Calculated properties

* SrCaPt2Mg [Imm2]: PET-MAD-S 1.6 (machine-learned potential) bulk modulus K 61 GPa
* Y3SeS2F3 [R32, rhombohedral]: PBEsol bulk modulus K 107 GPa
* MgBeGe2As3P [P1, triclinic]: r2SCAN bulk modulus K 70 GPa
* HfV2Pd2 [Cmcm]: MACE-MPA-0 (machine-learned potential) bulk modulus K 135 GPa
* chalcopyrite AgInS2 [I-42d, tetragonal]: PBEsol bulk modulus K 63 GPa; vs measured: bulk modulus = 54.1 GPa (chalcopyrite)
* Zr3AgAu5Al3 [Imm2, orthorhombic]: PBEsol bulk modulus K 146 GPa
* InAlSe2 [C2/c, monoclinic]: PET-OMat-S (machine-learned potential) bulk modulus K 14 GPa
* KNaZn2As2 [P-3m1, trigonal]: SOGGA bulk modulus K 38 GPa
* Na2AgF3 [Immm, orthorhombic]: PBEsol bulk modulus K 55 GPa
* CaLa2TiO6 [R3, rhombohedral]: PBEsol bulk modulus K 111 GPa
* Sc3Pd2Ru [P4/mmm, tetragonal]: HSE06 bulk modulus K 128 GPa
* Ba5SSe4 [Immm, orthorhombic]: r2SCAN bulk modulus K 40 GPa
* Sn3Si3Ge2 [Cm]: PET-MAD-S 1.6 (machine-learned potential) bulk modulus K 60 GPa
* Hg6S5Se [C222, orthorhombic]: PBEsol bulk modulus K 59 GPa
* Zn4HgSeTe4 [I-4]: MACE-MPA-0 (machine-learned potential) bulk modulus K 43 GPa
* Ga6AlP3As4 [R3m, rhombohedral]: PET-OMAD-S (machine-learned potential) bulk modulus K 70 GPa